Relaxed structures from a DFT study of N on Ge's site at the 30° Shockley partial in Ge (Fd-3m)

They can include metastable forms and reference structures, such as a clean host or a free molecule. Learned potentials proposed many of the starting structures, and made any amorphous part.

The defect in the perfect supercell (Ge575N, charge -1), relaxed in r2SCAN:
576
Lattice="20.8635 -19.6703 0 20.8635 19.6703 0 0 0 16.0607" pbc="T T T"
Ge 20.862 -17.219 -0.001
Ge 23.182 -16.39 -0.001
Ge 18.544 -13.122 -0.001
Ge 11.591 -10.66 0.001
Ge 13.91 -9.838 0
Ge 13.909 -7.379 0.001
Ge 9.271 -6.557 0.002
Ge 16.228 -6.557 -0.001
Ge 37.079 -4.174 0.007
Ge 9.271 -4.097 0.002
Ge 16.226 -4.097 0
Ge 4.633 -3.276 0.003
Ge 11.589 -3.276 0.001
Ge 4.637 -0.816 0.001
Ge 11.59 -0.816 0.001
Ge 18.543 -0.816 0.002
Ge 39.397 -0.842 0
Ge 6.954 0.008 0
Ge 13.907 0.006 0.002
Ge 20.861 0.003 -0.001
Ge 6.961 2.469 0
Ge 13.908 2.466 0.004
Ge 20.86 2.462 0.005
Ge 9.277 3.297 -0.001
Ge 16.224 3.291 0.008
Ge 23.179 3.281 0.001
Ge 23.178 5.74 0.007
Ge 30.137 5.728 -0.001
Ge 9.291 5.76 -0.001
Ge 16.221 5.75 0.015
Ge 11.603 6.593 0.002
Ge 18.54 6.566 0.013
Ge 25.497 6.558 0.003
Ge 32.455 6.55 -0.001
Ge 18.534 9.025 0.018
Ge 25.497 9.017 0.007
Ge 11.66 9.055 0.006
Ge 20.854 9.839 0.014
Ge 27.816 9.834 0.003
Ge 20.851 12.297 0.017
Ge 27.815 12.293 0.004
Ge 23.171 13.114 0.009
Ge 23.177 15.573 0.005
Ge 18.519 16.37 0.003
Ge 20.852 19.662 -0.001
Ge 13.954 9.934 0.087
Ge 16.153 13.04 0.088
Ge 19.704 -16.396 2.006
Ge 19.71 -13.936 2.005
Ge 26.668 -13.926 2.005
Ge 15.068 -13.124 2.005
Ge 22.029 -13.112 2.004
Ge 15.07 -10.662 2.006
Ge 22.036 -10.652 2.002
Ge 29 -10.643 2.001
Ge 10.431 -9.838 2.009
Ge 17.388 -9.839 2.005
Ge 24.358 -9.83 1.997
Ge 10.429 -7.378 2.011
Ge 17.389 -7.379 2.005
Ge 24.386 -7.372 1.98
Ge 31.37 -7.359 1.989
Ge 12.748 -6.557 2.009
Ge 19.707 -6.556 2.003
Ge 26.723 -6.556 1.958
Ge 33.717 -6.629 1.972
Ge 33.623 -4.173 1.989
Ge 5.793 -4.097 2.011
Ge 12.748 -4.097 2.008
Ge 19.703 -4.095 2.005
Ge 26.666 -4.099 1.991
Ge 8.111 -3.276 2.009
Ge 15.066 -3.276 2.008
Ge 22.022 -3.276 2
Ge 28.979 -3.28 1.992
Ge 35.923 -3.303 1.994
Ge 1.154 -0.823 2.008
Ge 8.113 -0.816 2.008
Ge 15.066 -0.816 2.01
Ge 22.02 -0.817 2.006
Ge 28.98 -0.826 1.992
Ge 35.929 -0.845 2.002
Ge 31.316 -0.061 1.959
Ge 3.473 0.001 2.008
Ge 10.43 0.008 2.008
Ge 17.383 0.006 2.01
Ge 24.339 0.002 2.001
Ge 38.244 -0.012 2.006
Ge 31.306 2.414 1.982
Ge 38.249 2.447 2.006
Ge 3.479 2.46 2.007
Ge 10.434 2.468 2.008
Ge 17.383 2.465 2.016
Ge 24.338 2.461 2.008
Ge 5.797 3.285 2.007
Ge 12.75 3.291 2.011
Ge 19.701 3.284 2.014
Ge 26.657 3.279 2.003
Ge 33.614 3.259 1.998
Ge 19.7 5.742 2.019
Ge 26.656 5.737 2.009
Ge 33.614 5.722 2.003
Ge 12.757 5.751 2.01
Ge 8.122 6.569 2.006
Ge 15.078 6.557 2.038
Ge 22.018 6.561 2.016
Ge 28.976 6.553 2.006
Ge 15.081 9.008 2.046
Ge 22.017 9.019 2.02
Ge 28.976 9.013 2.01
Ge 17.393 9.832 2.044
Ge 24.336 9.837 2.015
Ge 10.453 9.853 1.994
Ge 17.401 12.286 2.048
Ge 24.335 12.296 2.017
Ge 19.71 13.105 2.039
Ge 26.654 13.114 2.013
Ge 19.696 15.563 2.011
Ge 22.013 16.389 2.012
Ge 20.864 -17.214 4.015
Ge 23.182 -16.391 4.015
Ge 16.23 -13.939 4.013
Ge 23.187 -13.932 4.013
Ge 18.549 -13.116 4.013
Ge 25.505 -13.11 4.012
Ge 11.592 -10.661 4.014
Ge 18.552 -10.656 4.012
Ge 25.511 -10.651 4.009
Ge 13.911 -9.839 4.014
Ge 20.871 -9.835 4.009
Ge 27.829 -9.831 4.005
Ge 13.91 -7.379 4.015
Ge 20.88 -7.375 4.002
Ge 27.838 -7.372 3.992
Ge 9.268 -6.557 4.019
Ge 16.229 -6.557 4.013
Ge 23.204 -6.556 3.99
Ge 30.157 -6.558 3.974
Ge 9.27 -4.097 4.017
Ge 16.226 -4.097 4.014
Ge 23.183 -4.097 4.005
Ge 30.141 -4.101 3.995
Ge 37.085 -4.11 4.011
Ge 4.631 -3.278 4.019
Ge 11.588 -3.276 4.016
Ge 18.542 -3.273 4.014
Ge 25.5 -3.28 3.998
Ge 32.463 -3.297 3.975
Ge 4.634 -0.819 4.016
Ge 11.589 -0.816 4.016
Ge 18.541 -0.812 4.02
Ge 25.501 -0.821 4.004
Ge 32.458 -0.84 3.992
Ge 39.406 -0.827 4.015
Ge 6.952 0.003 4.016
Ge 13.907 0.006 4.018
Ge 20.86 0.005 4.015
Ge 27.82 0 3.999
Ge 34.773 -0.012 4.005
Ge 34.774 2.446 4.01
Ge 6.956 2.462 4.015
Ge 13.908 2.465 4.02
Ge 20.859 2.464 4.022
Ge 27.818 2.457 4.007
Ge 9.273 3.285 4.016
Ge 16.229 3.277 4.032
Ge 23.178 3.283 4.017
Ge 30.143 3.257 3.992
Ge 37.091 3.271 4.012
Ge 9.278 5.744 4.014
Ge 16.23 5.731 4.04
Ge 23.176 5.742 4.024
Ge 30.14 5.721 4.005
Ge 32.456 6.548 4.011
Ge 11.596 6.567 4.018
Ge 18.547 6.556 4.036
Ge 25.496 6.56 4.018
Ge 11.6 9.026 4.011
Ge 18.552 9.012 4.042
Ge 25.495 9.018 4.024
Ge 13.923 9.834 4.049
Ge 20.866 9.835 4.036
Ge 27.815 9.834 4.019
Ge 13.918 12.288 4.039
Ge 20.872 12.293 4.042
Ge 27.811 12.294 4.023
Ge 16.234 13.101 4.049
Ge 23.186 13.113 4.034
Ge 23.177 15.571 4.021
Ge 18.538 16.384 4.019
Ge 20.859 19.667 4.016
Ge 19.704 -16.395 6.022
Ge 19.707 -13.936 6.021
Ge 26.663 -13.93 6.021
Ge 15.071 -13.117 6.021
Ge 22.025 -13.113 6.021
Ge 15.073 -10.658 6.022
Ge 22.028 -10.654 6.019
Ge 28.983 -10.648 6.017
Ge 10.433 -9.84 6.023
Ge 17.392 -9.836 6.021
Ge 24.346 -9.833 6.015
Ge 10.431 -7.379 6.025
Ge 17.394 -7.377 6.018
Ge 24.345 -7.375 6.007
Ge 31.299 -7.371 5.995
Ge 12.75 -6.558 6.023
Ge 19.714 -6.556 6.013
Ge 26.661 -6.554 5.994
Ge 33.617 -6.559 6.031
Ge 5.792 -4.099 6.028
Ge 12.749 -4.097 6.024
Ge 19.703 -4.097 6.019
Ge 26.657 -4.096 6.005
Ge 33.61 -4.103 5.995
Ge 8.11 -3.277 6.026
Ge 15.067 -3.276 6.023
Ge 22.02 -3.278 6.013
Ge 28.975 -3.276 5.997
Ge 35.929 -3.286 6.017
Ge 1.156 -0.822 6.025
Ge 8.111 -0.818 6.025
Ge 15.066 -0.816 6.026
Ge 22.021 -0.818 6.019
Ge 28.975 -0.819 6.006
Ge 35.929 -0.828 6.018
Ge 3.474 0 6.024
Ge 10.429 0.004 6.025
Ge 17.384 0.007 6.034
Ge 24.34 0.001 6.012
Ge 31.294 -0.002 5.995
Ge 38.246 -0.006 6.021
Ge 3.478 2.459 6.023
Ge 10.432 2.464 6.024
Ge 17.381 2.468 6.045
Ge 24.339 2.46 6.021
Ge 31.296 2.454 6.009
Ge 38.25 2.453 6.021
Ge 5.796 3.281 6.023
Ge 12.749 3.286 6.028
Ge 19.702 3.283 6.035
Ge 26.658 3.281 6.015
Ge 33.615 3.272 6.016
Ge 12.75 5.745 6.029
Ge 19.7 5.741 6.044
Ge 26.658 5.739 6.023
Ge 33.616 5.731 6.02
Ge 28.98 6.547 6.016
Ge 8.117 6.563 6.021
Ge 15.07 6.561 6.046
Ge 22.019 6.56 6.037
Ge 22.018 9.019 6.045
Ge 28.979 9.009 6.022
Ge 10.438 9.841 6.017
Ge 17.385 9.837 6.047
Ge 24.337 9.836 6.037
Ge 24.331 12.295 6.047
Ge 19.702 13.111 6.047
Ge 26.653 13.112 6.037
Ge 19.698 15.569 6.03
Ge 22.016 16.39 6.029
Ge 15.067 9.016 6.06
Ge 17.386 12.295 6.061
Ge 20.863 -17.214 8.031
Ge 23.181 -16.392 8.031
Ge 16.23 -13.938 8.03
Ge 23.185 -13.933 8.029
Ge 18.548 -13.115 8.03
Ge 25.502 -13.111 8.029
Ge 11.594 -10.66 8.031
Ge 18.551 -10.656 8.03
Ge 25.504 -10.652 8.025
Ge 13.912 -9.838 8.03
Ge 20.87 -9.835 8.028
Ge 27.821 -9.83 8.023
Ge 13.913 -7.379 8.03
Ge 20.867 -7.376 8.024
Ge 27.811 -7.372 8.005
Ge 9.273 -6.558 8.035
Ge 16.233 -6.557 8.028
Ge 23.185 -6.555 8.018
Ge 30.122 -6.551 7.986
Ge 9.272 -4.097 8.033
Ge 16.227 -4.098 8.03
Ge 23.177 -4.097 8.02
Ge 30.128 -4.092 8.004
Ge 37.08 -4.1 8.034
Ge 4.631 -3.28 8.035
Ge 11.59 -3.275 8.032
Ge 18.546 -3.279 8.03
Ge 25.492 -3.275 8.011
Ge 32.445 -3.267 7.986
Ge 4.633 -0.82 8.034
Ge 11.59 -0.815 8.033
Ge 18.545 -0.819 8.035
Ge 25.496 -0.817 8.02
Ge 32.448 -0.815 8.006
Ge 39.404 -0.824 8.031
Ge 6.951 0.002 8.033
Ge 13.908 0.007 8.034
Ge 20.863 0.001 8.031
Ge 27.813 0.007 8.011
Ge 34.77 -0.004 8.023
Ge 6.955 2.462 8.032
Ge 13.908 2.467 8.037
Ge 20.863 2.46 8.038
Ge 27.815 2.463 8.022
Ge 34.773 2.453 8.026
Ge 9.272 3.285 8.032
Ge 23.182 3.279 8.032
Ge 30.136 3.275 8.019
Ge 37.091 3.274 8.029
Ge 9.275 5.744 8.031
Ge 23.181 5.738 8.04
Ge 30.138 5.733 8.027
Ge 11.591 6.568 8.036
Ge 25.5 6.557 8.035
Ge 32.457 6.55 8.03
Ge 11.589 9.027 8.033
Ge 25.5 9.015 8.04
Ge 27.82 9.83 8.034
Ge 13.899 12.301 8.045
Ge 27.819 12.29 8.038
Ge 23.174 15.571 8.038
Ge 18.536 16.387 8.037
Ge 20.859 19.667 8.032
Ge 16.22 3.304 8.054
Ge 16.211 5.772 8.073
Ge 18.537 6.569 8.053
Ge 18.529 9.028 8.063
Ge 13.906 9.848 8.064
Ge 20.851 9.84 8.053
Ge 20.826 12.298 8.074
Ge 16.215 13.113 8.065
Ge 23.156 13.112 8.055
Ge 19.703 -16.395 10.039
Ge 19.708 -13.936 10.038
Ge 26.663 -13.928 10.037
Ge 15.07 -13.121 10.039
Ge 22.027 -13.113 10.038
Ge 15.071 -10.661 10.039
Ge 22.032 -10.654 10.037
Ge 28.983 -10.644 10.033
Ge 10.434 -9.838 10.04
Ge 17.39 -9.838 10.038
Ge 24.352 -9.832 10.037
Ge 31.296 -9.816 10.037
Ge 10.434 -7.378 10.041
Ge 17.391 -7.379 10.037
Ge 24.344 -7.373 10.027
Ge 31.274 -7.355 9.992
Ge 12.753 -6.557 10.039
Ge 19.71 -6.558 10.036
Ge 26.66 -6.55 10.016
Ge 33.58 -6.533 10.024
Ge 5.793 -4.098 10.042
Ge 12.75 -4.097 10.039
Ge 19.705 -4.099 10.037
Ge 26.646 -4.093 10.017
Ge 33.586 -4.085 9.992
Ge 8.111 -3.276 10.041
Ge 15.068 -3.276 10.038
Ge 22.022 -3.279 10.033
Ge 28.955 -3.263 10.001
Ge 35.914 -3.286 10.037
Ge 1.152 -0.824 10.042
Ge 8.113 -0.816 10.04
Ge 15.067 -0.816 10.04
Ge 22.022 -0.82 10.037
Ge 28.968 -0.81 10.017
Ge 35.924 -0.829 10.033
Ge 3.471 -0.001 10.041
Ge 10.431 0.008 10.04
Ge 17.385 0.006 10.042
Ge 24.34 0 10.032
Ge 31.289 -0.004 10.017
Ge 38.243 -0.007 10.038
Ge 3.477 2.459 10.039
Ge 10.433 2.469 10.041
Ge 24.34 2.459 10.039
Ge 31.294 2.453 10.028
Ge 38.248 2.452 10.038
Ge 5.795 3.283 10.039
Ge 12.751 3.291 10.043
Ge 19.702 3.284 10.045
Ge 26.659 3.278 10.035
Ge 33.614 3.265 10.038
Ge 26.659 5.737 10.041
Ge 33.616 5.726 10.039
Ge 12.749 5.752 10.047
Ge 8.117 6.567 10.038
Ge 22.02 6.56 10.048
Ge 28.98 6.551 10.039
Ge 28.979 9.011 10.042
Ge 24.336 9.836 10.048
Ge 26.654 13.112 10.044
Ge 19.692 15.569 10.048
Ge 22.012 16.387 10.044
Ge 17.383 2.467 10.05
Ge 19.7 5.744 10.055
Ge 15.047 6.622 10.087
Ge 22.016 9.019 10.055
Ge 15.024 9.109 10.127
Ge 17.363 9.852 10.075
Ge 17.284 12.305 10.128
Ge 24.333 12.295 10.052
Ge 19.637 13.112 10.088
Ge 20.862 -17.216 12.047
Ge 23.182 -16.39 12.048
Ge 16.228 -13.944 12.047
Ge 23.189 -13.931 12.047
Ge 18.546 -13.12 12.046
Ge 25.508 -13.106 12.047
Ge 11.593 -10.66 12.047
Ge 18.549 -10.659 12.046
Ge 25.517 -10.648 12.046
Ge 13.911 -9.839 12.046
Ge 20.868 -9.837 12.044
Ge 27.838 -9.82 12.046
Ge 13.912 -7.379 12.047
Ge 20.872 -7.378 12.044
Ge 27.821 -7.367 12.025
Ge 9.272 -6.557 12.048
Ge 16.23 -6.557 12.045
Ge 23.192 -6.557 12.041
Ge 30.13 -6.531 11.994
Ge 9.272 -4.097 12.048
Ge 16.227 -4.098 12.046
Ge 23.182 -4.098 12.04
Ge 30.114 -4.083 11.993
Ge 37.084 -4.1 12.048
Ge 4.631 -3.278 12.049
Ge 11.59 -3.275 12.047
Ge 18.545 -3.276 12.045
Ge 25.499 -3.278 12.034
Ge 32.428 -3.283 11.995
Ge 4.635 -0.818 12.048
Ge 11.59 -0.815 12.047
Ge 18.544 -0.817 12.048
Ge 25.499 -0.82 12.039
Ge 32.446 -0.827 12.026
Ge 39.4 -0.829 12.048
Ge 6.952 0.006 12.048
Ge 13.908 0.007 12.048
Ge 20.862 0.002 12.045
Ge 27.817 0 12.035
Ge 34.765 -0.025 12.046
Ge 41.718 -0.003 12.05
Ge 34.773 2.438 12.047
Ge 6.957 2.466 12.047
Ge 27.817 2.457 12.042
Ge 9.273 3.291 12.049
Ge 23.18 3.28 12.047
Ge 30.139 3.267 12.043
Ge 37.087 3.265 12.047
Ge 30.139 5.728 12.046
Ge 9.278 5.752 12.047
Ge 25.499 6.557 12.049
Ge 32.456 6.55 12.046
Ge 11.591 9.024 12.047
Ge 27.817 9.833 12.049
Ge 13.908 2.467 12.051
Ge 20.861 2.462 12.051
Ge 16.223 3.295 12.055
Ge 23.179 5.739 12.054
Ge 16.218 5.758 12.069
Ge 11.593 6.567 12.052
Ge 18.54 6.568 12.061
Ge 18.531 9.027 12.075
Ge 25.498 9.016 12.053
Ge 20.852 9.838 12.062
Ge 20.843 12.297 12.07
Ge 27.816 12.293 12.051
Ge 23.166 13.113 12.057
Ge 23.176 15.572 12.052
Ge 18.538 16.387 12.053
Ge 13.846 9.968 12.164
Ge 13.62 12.498 12.213
Ge 16.082 13.13 12.165
N 33.178 -6.249 13.314
Ge 31.568 -7.171 13.879
Ge 33.511 -4.425 13.88
Ge 24.348 -9.835 14.05
Ge 24.357 -7.376 14.049
Ge 26.681 -6.556 14.041
Ge 26.664 -4.097 14.039
Ge 22.023 -3.278 14.048
Ge 28.983 -3.284 14.029
Ge 28.977 -0.827 14.039
Ge 24.34 0.001 14.047
Ge 31.3 -0.024 14.042
Ge 19.686 -16.418 14.054
Ge 19.699 -13.952 14.053
Ge 26.695 -13.894 14.052
Ge 15.069 -13.121 14.053
Ge 22.02 -13.122 14.053
Ge 15.07 -10.661 14.054
Ge 22.027 -10.66 14.051
Ge 29.065 -10.56 14.05
Ge 10.432 -9.838 14.054
Ge 17.389 -9.838 14.053
Ge 31.42 -9.702 14.051
Ge 10.432 -7.378 14.055
Ge 17.39 -7.378 14.053
Ge 12.75 -6.557 14.054
Ge 19.709 -6.557 14.051
Ge 5.793 -4.097 14.056
Ge 12.749 -4.097 14.054
Ge 19.704 -4.097 14.052
Ge 35.848 -3.441 14.052
Ge 8.111 -3.276 14.055
Ge 15.067 -3.276 14.053
Ge 35.872 -0.935 14.051
Ge 1.159 -0.817 14.056
Ge 8.113 -0.816 14.055
Ge 15.067 -0.816 14.055
Ge 22.021 -0.818 14.052
Ge 38.203 -0.065 14.054
Ge 3.479 0.01 14.055
Ge 10.431 0.007 14.055
Ge 17.384 0.007 14.055
Ge 31.298 2.439 14.051
Ge 38.227 2.411 14.053
Ge 3.49 2.473 14.054
Ge 10.434 2.467 14.055
Ge 17.382 2.467 14.061
Ge 24.339 2.459 14.054
Ge 5.811 3.306 14.054
Ge 12.75 3.291 14.058
Ge 19.702 3.284 14.059
Ge 26.658 3.278 14.05
Ge 33.613 3.266 14.051
Ge 19.699 5.743 14.066
Ge 26.658 5.737 14.056
Ge 33.614 5.726 14.053
Ge 12.753 5.75 14.062
Ge 8.158 6.624 14.053
Ge 15.062 6.591 14.072
Ge 22.018 6.561 14.062
Ge 28.978 6.551 14.053
Ge 22.016 9.019 14.067
Ge 28.977 9.011 14.056
Ge 15.039 9.054 14.126
Ge 24.336 9.837 14.061
Ge 17.365 9.853 14.076
Ge 17.343 12.312 14.126
Ge 24.333 12.295 14.062
Ge 19.673 13.111 14.073
Ge 26.654 13.113 14.058
Ge 19.697 15.569 14.062
Ge 22.015 16.393 14.059
Ge 13.796 12.378 15.85
Ge 27.85 -9.818 16.049
Ge 27.932 -7.365 16.002
Ge 30.297 -6.538 15.982
Ge 30.136 -4.098 16.047
Ge 32.49 -3.437 15.982
Ge 25.503 -3.279 16.047
Ge 32.481 -0.932 16.003
Ge 27.819 -0.004 16.048
Ge 16.227 -13.949 16.058
Ge 23.192 -13.93 16.058
Ge 25.513 -13.102 16.057
Ge 18.549 -10.661 16.059
Ge 25.525 -10.643 16.051
Ge 20.867 -9.837 16.058
Ge 20.871 -7.377 16.057
Ge 23.192 -6.557 16.053
Ge 23.184 -4.097 16.054
Ge 18.544 -3.276 16.059
Ge 25.499 -0.82 16.053
Ge 34.767 -0.038 16.05
Ge 34.769 2.429 16.052
Ge 27.817 2.455 16.056
Ge 30.138 3.267 16.054
Ge 37.085 3.259 16.058
